Computed values

Formula	System	Theory	Remark	Relative energy with respect to the ferroelectric Pca2_1 film [meV per formula unit]
polar orthorhombic (Pca21) Hf0.5Zr0.5O2 with La on 6.25% of the cation sites and compensating vacancies on 1.56% of the O sites	clamped to the polar phase's (111) plane at +1% biaxial strain, in its own lowest orientation, one quasi-random Hf15Zr15La2O63 cell	PBEsol	not checked against measurements	0.0
polar orthorhombic (Pca21) Hf0.5Zr0.5O2 with Ce on 6.25% of the cation sites	clamped to the polar phase's (001) plane at -2% biaxial strain, in its own lowest orientation, one quasi-random Hf15Zr15Ce2O64 cell	r2SCAN+rVV10	not checked against measurements	-23.8
Gd-substituted m-phase ZrO₂ (P21/c) with a Gd cation fraction of 6.25% and a compensating O-vacancy fraction of 1.56%	lattice-matched to the polar phase's (111) plane under +1% biaxial strain, own minimum-energy orientation, cation disorder from a single Zr₃₀Gd₂O₆₃ SQS	LDA	not checked against measurements	34.2
monoclinic (P21/c) HfO2 with Ca on 3.12% of the cation sites and compensating vacancies on 1.56% of the O sites	clamped to the polar phase's (001) plane at 0% biaxial strain, in its own lowest orientation, one quasi-random Hf31CaO63 cell	HSE06 on r2SCAN+rVV10 geometries	not checked against measurements	-51.6
Hf₀.₅Zr₀.₅O₂ in the tetragonal P42/nmc phase with 6.25% germanium substitution on the cation sublattice	lattice-matched to the polar phase's (001) plane under +1% biaxial strain, own minimum-energy orientation, cation disorder from a single Hf₁₅Zr₁₅Ge₂O₆₄ SQS	r2SCAN	the same calculation in r2SCAN+rVV10 missed its lab check; the tetragonal cell is distorted, and is tetragonal only on average	-0.7
polar orthorhombic (Pca21) ZrO2 with Sr on 3.12% of the cation sites and compensating vacancies on 1.56% of the O sites	clamped to the polar phase's (001) plane at -1% biaxial strain, in its own lowest orientation, one quasi-random Zr31SrO63 cell	HSE06 on r2SCAN+rVV10 geometries	not checked against measurements	0.0
antipolar orthorhombic (Pbca) Hf0.5Zr0.5O2 with Y on 6.25% of the cation sites and compensating vacancies on 1.56% of the O sites	clamped to the polar phase's (001) plane at -2% biaxial strain, in its own lowest orientation, one quasi-random Hf15Zr15Y2O63 cell	r2SCAN+rVV10	not checked against measurements	-43.5
polar orthorhombic (Pca21) Hf0.5Zr0.5O2 with Sc on 6.25% of the cation sites and compensating vacancies on 1.56% of the O sites	clamped to the polar phase's (111) plane at -1% biaxial strain, in its own lowest orientation, one quasi-random Hf15Zr15Sc2O63 cell	r2SCAN+rVV10	not checked against measurements	-0.6